Computed values

At the TASK level, N_O defect near the interface between amorphous SiO2 and the amorphous InGaZnO4 beneath it (within non-crystalline SiO2, 1.3 Å from interface no. 1) (remark: one site in one model; one charge is only metastable; the same calculation in HSE06 missed its lab check) shows a Fermi level above the amorphous InGaZnO4 VBM at which charge states +1 and 0 have equal formation energy of -0.28 eV.